{"formula": "Ni3FeAgLiO8", "sg": "R3m", "xc": "DFT-PBEsol", "V/N [Å^3/atom]": 10}
{"formula": "NbScS4", "sg": "P2/m", "case": "2D sheet, 1-layer slab", "xc": "PBE+D3(BJ)", "formation enthalpy [eV/atom]": -1.3}
{"formula": "Ti2CuAl", "sg": "P4/mmm", "case": "neutral Ti-on-Al antisite, 32-atom cell, from the pure elements", "xc": "MACE-MPA-0 (machine-learned potential)", "formation energy E_f [eV]": 1.3}
{"formula": "SnCu2Ag", "sg": "P21/m", "case": "(010) surface, thickness t = 9.0 Å", "xc": "PBE+D3(BJ)", "DOS near E_F (about ±0.2 eV) [states/eV per atom]": 0.282}
{"formula": "InAlO3", "sg": "R3c", "xc": "DFT (LDA)", "static k value": 13}
{"formula": "NaLiN2O6", "sg": "R-3", "case": "Cd substituting for Li, 1 in 4", "xc": "DFT-PBE", "theoretical largest gap near E_F [eV]": 2.516, "theoretical energy gap between occupied and unoccupied states [eV]": 0.043}
{"formula": "MnAl6", "sg": "Cmcm", "case": "Ru substituting for Mn, 1 in 4", "xc": "MACE-MPA-0 (machine-learned potential)", "substitution energy [eV]": -1.0}
{"formula": "theta-aluminium oxide", "case": "(001) surface, thickness t = 10.9 Å", "xc": "PBE+D3", "electron affinity χ [eV]": 4.0, "measured": "Al2O3 (amorphous): electron affinity 3 eV"}